First-principles data

Task: estimate the r2SCAN+rVV10 result for a vacuum-separated Hf0.5Zr0.5O2 (-111) slab containing 6 cation layers and constructed from the monoclinic structure (space group P21/c) (Hf and Zr in alternate planes, with 2 H2O taken up on each face, doped with 2 N for O and 1 O vacancy per 44 Å² cell, dopants in the second cation layer at the face with the higher vacuum level before doping) (remark: not checked against measurements).
Answer: mean number of cations bound to N 4, mean bond length of N 2.130 Å, mean Bader charge of N -1.69 e, shortest distance from O vacancy to N 2.26 Å, shortest distance from N to N 3.70 Å and mean change in the bond vectors far from the dopants 0.01 Å